First-principles data

MoPt [P4/mmm] was studied in r²SCAN, where its density equals 15.90 g/cm³, its energy above competing phases equals 65 meV/atom, its cohesive energy equals 5.92 eV/atom and its states at Fermi level equals 0.56 per eV per atom. Experimentally, MoPt (phase not stated) has a density of 15.7 g/cm³ (approximate).
ZrSnO3 [R3m] was studied in r²SCAN, where its density equals 5.83 g/cm³, its energy above competing phases equals 149 meV/atom and its cohesive energy equals 6.15 eV/atom.
Within r²SCAN, Sm2WSiO8 [I-4] is found to have a density of 7.23 g/cm³ and an energy above competing phases of 6 meV/atom.
Cs2Pt [P6_3/mmc] was studied in r2SCAN+rVV10, where its density equals 7.08 g/cm³, its energy above competing phases equals 26 meV/atom and its cohesive energy equals 2.65 eV/atom.
Ga2TeSe2 [I41md] was studied in r2SCAN+rVV10, where its density equals 4.99 g/cm³, its energy above competing phases equals -10 meV/atom and its cohesive energy equals 3.39 eV/atom.
Within r²SCAN, SrHgSn [P63mc] is found to have a density of 7.69 g/cm³, an energy above competing phases of -33 meV/atom, a cohesive energy of 2.48 eV/atom and a states at Fermi level of 0.08 per eV per atom.
W4TcSiB2 [I4/mcm] was studied in r²SCAN, where its density equals 14.79 g/cm³, its energy above competing phases equals 59 meV/atom, its cohesive energy equals 7.17 eV/atom and its states at Fermi level equals 0.60 per eV per atom.
ScTiAl2 [I4/mmm] was studied in r²SCAN, where its density equals 3.42 g/cm³, its cohesive energy equals 4.42 eV/atom and its states at Fermi level equals 0.42 per eV per atom.